Simulation summary

Calculations on Y5Ru2Pt in I4/mcm with r2SCAN yield a resistivity–mean free path product along the worst axis of 31.4 ×10⁻¹⁶ Ω m² and a transport spin polarization of -2 %.
Calculations on Mg2NiAu8 in Immm with r2SCAN yield a resistivity–mean free path product along the worst axis of 17.5 ×10⁻¹⁶ Ω m².
With r2SCAN, we obtain for SrPd6Ga12 in R-3m a resistivity–mean free path product along the worst axis of 40.2 ×10⁻¹⁶ Ω m².
With r2SCAN, we obtain for ZrPtIn5 in P4/mmm a resistivity–mean free path product along the worst axis of 25.5 ×10⁻¹⁶ Ω m².
With r2SCAN, we obtain for La2Ag2Zn3 in C2/m a resistivity–mean free path product along the worst axis of 20.0 ×10⁻¹⁶ Ω m².
With r2SCAN+rVV10, we obtain for Sr6RhIr in Amm2 a resistivity–mean free path product along the worst axis of 45.3 ×10⁻¹⁶ Ω m².
With r2SCAN, we obtain for Mg3RhAu2In3 in P-62m a resistivity–mean free path product along the worst axis of 20.5 ×10⁻¹⁶ Ω m².
With r2SCAN, we obtain for ScTi2Pt9 in P4/mmm a resistivity–mean free path product along the worst axis of 29.5 ×10⁻¹⁶ Ω m².